| compound | space group | case | method | remark | result |
|---|---|---|---|---|---|
| manganese selenide | P4/nmm | Sb_Mn center, 1 of 16 replaced | HSEsol | - | M_tot per cell 4 μB; maximum spin magnetic moment on a single atom 4.312 μB |
| calcium tin oxide CaSn2O4 | Imma | As_Sn center (2-fold site), with 8.33% arsenic | r2SCAN | - | M_tot per cell 1 μB; maximum spin magnetic moment on a single atom 0.205 μB |
| β-magnesium orthosilicate | - | Mn_Mg center (site 1 of 3), 1 of 8 replaced | PBEsol | - | M_tot per cell 5 μB; maximum spin magnetic moment on a single atom 4.202 μB |
| ordered In0.75Ga0.25S | Pm | neutral V_In center (site 1 of 3), periodic cell with 32 atoms | LDA | - | M_tot per cell 0.999 μB; maximum spin magnetic moment on a single atom 0.525 μB |
| Rb2Cd2SSe2 | C2/m | neutral V_Cd center, periodic cell with 28 atoms | LDA | doubtful: the moment doesn't fit the electron count, so bands are partly filled on this k-mesh | M_tot per cell 0.974 μB; maximum spin magnetic moment on a single atom 0.178 μB |
| Cu2In2SiS6 | Cc | neutral V_In center (site 1 of 2), periodic cell with 44 atoms | r2SCAN | doubtful: the moment doesn't fit the electron count, so bands are partly filled on this k-mesh | M_tot per cell 0.880 μB; maximum spin magnetic moment on a single atom 0.218 μB |
| calcium magnesium oxide CaMg3O4 | Pmmm | N_O center (site 2 of 3), 1 of 16 replaced | PBEsol | - | M_tot per cell 1 μB; maximum spin magnetic moment on a single atom 0.620 μB |
| OII-hafnia | - | Ag_Hf center, 1 of 8 replaced | r2SCAN+D3(BJ) | - | M_tot per cell 1 μB; maximum spin magnetic moment on a single atom 0.272 μB |
| monoclinic nickel tungstate | - | Hf_W center, 1 of 4 replaced | PBEsol+U | not the ground state | M_tot per cell 6 μB; maximum spin magnetic moment on a single atom 1.678 μB |
| rubidium lithium chromium oxide RbLiCrO4 | P31c | Cl_O center (5-fold site), 1 of 24 replaced | WC | - | M_tot per cell 1 μB; maximum spin magnetic moment on a single atom 0.798 μB |
| europium lanthanum iodide EuLaI4 | C2/c | Te_I center (site 2 of 2), 1 of 16 replaced | HSE06 | - | M_tot per cell 27.67 μB; maximum spin magnetic moment on a single atom 6.988 μB |
| intermetallic Ru5Ni3 | P3m1 | Cu_Ru center (site 2 of 5), with 5% copper | r2SCAN | doubtful | M_tot per cell 4.7 μB |